Simulation summary

According to PET-OMat-S (machine-learned potential), Sr2Ca2MgCdP4 (space group Cm, no. 8) has a shear modulus (Hill average) of 29.25 GPa, a Young's modulus (Hill average) of 71.92 GPa, a highest zone-centre vibration of the computed cell of 328.6 cm⁻¹, an energy of mixing from SrCaMgP2 and SrCaCdP2 in the Cmc21 structure of -0.062 meV/atom, a Poisson's ratio (Hill average) of 0.229 and a longitudinal speed of sound in a polycrystal of 4.954 km/s.